Computed values

According to HSEsol, Sr2Cr3As2O2 in I-4m2 has a magnetic moment of 0.34 μB/atom.
At the BEEF-vdW level, Hf3GeO8 in Pmmm shows a calculated minimum direct band gap of 1.504 eV.
At the GGA-PBEsol level, Zr2CB in P4mm shows an average DOS within approximately ±0.4 eV of the Fermi level of 0.377 states/eV per atom, a G_Hill of 128.7 GPa, an isotropic Young's modulus in the Voigt–Reuss–Hill (VRH) scheme of 317.3 GPa, an elastic stiffness coefficient c11 of 356.3 GPa, an elastic stiffness coefficient c12 of 150.7 GPa and an elastic stiffness coefficient c13 of 81.26 GPa.
At the RPA@r²SCAN level, ScCuRhSi2 in F222 shows an energy relative to the composition-weighted average of ScRh2Si2 and ScCu2Si2 in their I4/mmm forms of 54.90 meV atom⁻¹.
According to OFR2, Cs3RbAu2P2 in Pm has a ΔH_f of -0.52 eV atom⁻¹.
According to HSE, BaSr4N2S2 in C2/m has an electron effective mass m* of 0.33 m₀.
At the GGA-PBEsol level, Cd3Mg2Se2Te3 in R3m shows a calculated bandgap of 0.51 eV.
At the r²SCAN level, BeZnSnSiAs4 in I-4 shows a mean atomic volume of 22.0 A^3/atom.
At the r²SCAN+rVV10 level, Hg2Br3I in Cm (at a pressure of 1 GPa) shows a mean atomic volume of 31.5 A^3/atom.
According to HSE, MgVO2 in C2/m (+2% uniaxial deformation along [100]) has a magnetic moment of 0.00 μB/atom.
According to MACE-MPA-0 (machine-learned potential), HfTi2FeOs2Al6 in Imm2 has a polycrystalline shear wave velocity of 2.247 km/s and an elastic Debye temperature θ_D of 307.6 K.
At the r²SCAN level, ScZn2SbSO5 in P1 shows a density of 5.460 g/cm3, an average distance from each atom to its closest neighbor of 2.022 Å, an a of 5.290 Å, a lattice parameter b of 5.488 Å, a c of 5.603 Å and an average distance from O to its 3 nearest neighbors of 2.044 Å.
At the r²SCAN level, GaAl4N5 in Imm2 (remark: without LO-TO splitting) shows a highest-frequency Γ mode without LO–TO splitting of 802 cm⁻¹.
According to HSE06+D3, BeSe in P4/nmm (+0.5% uniaxial deformation along [100]) has a calculated minimum direct band gap of 3.569 eV, a ΔE vs. the undeformed cell of 0.162 meV atom⁻¹ and a longitudinal stress in uniaxial tension (+) or compression (−) of 0.641 GPa. In experiments on unstrained BeSe (zincblende, F-43m), the smallest direct gap is 5.5 eV (direct gap at zone centre).
According to sX-LDA, Sr2Mn2OTe2F2 in I4/mmm (uniaxially strained by -1.5% along [110], zero transverse strain) has a calculated minimum direct band gap of 2.778 eV and a maximum atom-resolved spin moment of 4.657 Bohr magnetons.
At the LDA level, CuPtAg4 in C2/m shows a bulk modulus B of 166 GPa.
At the GGA-PBEsol level, B1 CrN shows a magnetic moment of 0.88 μB/atom.
According to r²SCAN, ScNi3Al4 in Im-3m (remark: doubtful: it includes the strain energy of another functional's geometry) has a ΔH_f of -0.30 eV atom⁻¹.
At the HSE level, Ti2TaSi2 in P4/mbm shows a ΔH_f of -0.85 eV atom⁻¹.
At the HSE level, ZnGeTe2 in P3m1 shows a calculated bandgap of 1.54 eV.
According to r²SCAN, SnSiO4 in P2221 has a ΔH_f of -2.18 eV atom⁻¹.
According to GGA-PBEsol, Ba2NF in R-3m (under biaxial strain of +2.4% in the (0001) plane, other dimensions fixed) has a lowest zone-center optical phonon frequency (negative if imaginary) of -53.65 cm⁻¹.
At the BEEF-vdW level, SrZn3 in R-3m shows an average DOS within approximately ±0.2 eV of the Fermi level of 0.517 states/eV per atom and a Fermi-surface average of v_F of 6.738 10⁵ m/s.
At the GGA-PBEsol level, KTlLi3I5 in Cm shows a mean atomic volume of 32.9 A^3/atom.